SiCl4(ads) → SiCl3(ads) + Cl(ads) on Mo3Si(110) (Si termination, F precoverage 14.8 nm⁻²) (in-plane cell area 1.35 nm²) was studied in rev-vdW-DF2 (remark: this method missed its lab check on clean surfaces' barriers; the layer has a lower arrangement that the search missed; the barrier may be too high, as the path starts above the reactants' lowest state; the surface itself rearranges; the layer rearranges into a higher form than its reference, and a lower one may exist; may include a further rebuilding of the surface; no saddle was found on the path), where its peak energy of the proposed reaction pathway with respect to the gaseous reactant equals 1.86 eV.
Within r²SCAN+rVV10//rev-vdW-DF2, the reaction Ni(Me-amd)2* → Ni(Me-amd)* + Me-amd* on Al/Ni-terminated NiAl(110) precovered with 5.5 C2H5 per nm² (1.64 nm² cell, Me-amd: N,N'-dimethylacetamidinate) (remark: the same calculation in rev-vdW-DF2 missed its lab check on clean surfaces' barriers; the barrier may be far too high, as the path may not begin at the reactant's lowest pose; counts from the reactant's rearranged layer; the top may be too high, as its layer is in a higher form than the reactant's; the search may have missed a lower arrangement of the layer; the barrier may be far too high, as the top wasn't joined to the reactant; getting through the layer probably has a higher barrier; no saddle, as the path falls straight to the products) is found to have a peak energy of the proposed reaction pathway with respect to the gaseous reactant of -0.31 eV.
Within RPBE//rev-vdW-DF2, the reaction Ru(C6H6)(chd)* → Ru(C6H6)* + chd* on Ru(10-15) precovered with 5.9 O per nm² (1.69 nm² cell, chd: 1,3-cyclohexadiene) (remark: the barrier may be far too high, as the path may not begin at the reactant's lowest pose; the layer rearranges into a higher form than its reference, and a lower one may exist; the search may have missed a lower arrangement of the layer; no saddle was found on the path) is found to have a peak energy of the proposed reaction pathway with respect to the gaseous reactant of 0.15 eV and a shift in the gas-referenced energy maximum of the proposed path relative to the clean surface of 0.79 eV.
Within r²SCAN+rVV10//rev-vdW-DF2, CO* → C* + O* on CO-precovered Mo(321) (9.0 CO/nm²) (in-plane cell area 1.11 nm²) (remark: the same calculation in rev-vdW-DF2 missed its lab check on clean surfaces' barriers; the layer has a lower arrangement that the search missed; the surface itself rearranges; counts from the reactant's rearranged layer; the search may have missed a lower arrangement of the layer; any barrier to entering the layer is left out; no saddle was found on the path) is found to have a peak energy of the proposed reaction pathway with respect to the gaseous reactant of -1.29 eV.